Calculated properties

Within r²SCAN ΔSCF on r²SCAN+rVV10 geometries, a C atom (bonded to 3 H and C; one of 2 alike) of intact adsorbed acetylacetone (enol) on bare monoclinic-phase HfO2 (-111) substrate (coverage = 0.76/nm2) (remark: not checked against measurements; at best metastable, as a reacted form is lower) is found to have a C 1s binding energy shift referenced to gas-phase 2,4-pentanedione (C bonded to 3 H and C), mean over 2 such atoms of -1.05 eV, an initial-state part of the C 1s shift (relative to C bonded to 3 H and C in gaseous Hacac, a mean over 2 such atoms) of 0.24 eV and a final-state (screening) part of the C 1s shift (relative to C bonded to 3 H and C in gaseous Hacac, a mean over 2 such atoms) of -1.29 eV.